- HfNb2Fe9 (R-3m): r²SCAN magnetic moment 1.54 μB/atom
- Ti5Zn2Sn (I4/mmm): r²SCAN magnetic moment 0.33 μB/atom
- Sr6TiIr2O12 (C2/m): r²SCAN magnetic moment 0.10 μB/atom
- Gd3AlC (Pm-3m): r²SCAN magnetic moment 0.00 μB/atom
- CrAl8 (I4/mmm): r²SCAN magnetic moment 0.36 μB/atom
- Li3Cr2(CO3)2(PO4)2 (P1): r2SCAN+U magnetic moment 0.22 μB/atom
- Ni6PtSb (P-6m2): r²SCAN magnetic moment 0.40 μB/atom
- Tl2CuHgCl6 (C2/m): r2SCAN+rVV10 magnetic moment 0.00 μB/atom
- CuCoS4 (P2_1/c): r²SCAN magnetic moment 0.07 μB/atom
- LaMnRuC2 (I-4m2): r²SCAN magnetic moment 0.47 μB/atom
- YbCrMnP2 (I-4m2): r²SCAN magnetic moment 0.17 μB/atom
- PbMgNpO6 (P-31c): r²SCAN magnetic moment 0.00 μB/atom
- Au2Cl3 (Fdd2): r2SCAN+rVV10 magnetic moment 0.00 μB/atom
- Ta2NiRh5 (Pbam): r²SCAN magnetic moment 0.04 μB/atom
- CaCo(AsO4)(OH) (P212121): r2SCAN+U magnetic moment 0.00 μB/atom
- Li4Sc3NpSe8 (R-3m): r²SCAN magnetic moment 0.00 μB/atom
- Fe3Ni (Pm-3n): r²SCAN magnetic moment 2.29 μB/atom
- CrCo2Ru (P4/mmm): r²SCAN magnetic moment 0.40 μB/atom
- NbSiO4 (I4_1/amd): r²SCAN magnetic moment 0.00 μB/atom
- Ba2FeSbO6 (Fm-3m): r2SCAN+U magnetic moment 0.00 μB/atom
- ordered Hf0.5Ti0.5Ag2 (P4/mmm): r²SCAN magnetic moment 0.07 μB/atom
- ZrNiSiP (P4/nmm): r²SCAN magnetic moment 0.08 μB/atom
- MnRhGeO6 (P4_2nm): r2SCAN+U magnetic moment 0.22 μB/atom
- Li2SrPuBr8 (P-1): r2SCAN+U magnetic moment 0.33 μB/atom